First-principles data

PbFe₂TiO₆ [R3] by MACE-MPA-0 (machine-learned potential) (remark: without LO-TO splitting) -> highest zone-center phonon 623 cm-1
SrPbSi₂O₆ [P4/mmm] by DFT (PBE) (remark: without LO-TO splitting) -> highest zone-center phonon 658 cm-1
GeSi5 [I-4m2], -1% biaxial strain in the (110) plane by DFT (PBEsol) (remark: without LO-TO splitting) -> highest zone-center phonon 503 cm-1
NiAs-type PtSn [P63/mmc], -1% uniaxial strain along [11-20] by optB88-vdW (remark: without LO-TO splitting) -> highest zone-center phonon 170 cm-1
AgInCr2O8 [I-4] by MACE-MPA-0 (machine-learned potential) (remark: without LO-TO splitting) -> highest zone-center phonon 793 cm-1
ZrGe2O6 [C222] by SevenNet-0 (machine-learned potential) (remark: without LO-TO splitting) -> highest zone-center phonon 966 cm-1
sinoite (disilicon dinitride oxide), +2.4% biaxial strain in the (010) plane, other dimensions held by DFT (PBEsol) (remark: without LO-TO splitting) -> highest zone-center phonon 1009 cm-1
nickel(II) chloride (NiCl₂), 2D form, +1.2% biaxial strain in its plane by PBE+U (remark: without LO-TO splitting) -> highest zone-center phonon 279 cm-1